[DFT (PBEsol)] Cl diffusion along the Σ9 (221)[1-10] symmetric tilt grain boundary in fcc Ir (remark: the same calculation in r2SCAN missed its lab check): migration barrier of the pair of substitutional Cl and a vacancy on Ir sites (along [1-10]) = 2.19 eV, migration barrier of the pair of substitutional Cl and a vacancy on Ir sites (along [11-4]) = 2.55 eV, migration barrier of the Cl interstitial or interstitialcy (along [1-10]) = 0.57 eV, migration barrier of the Cl interstitial or interstitialcy (along [11-4]) = 3.01 eV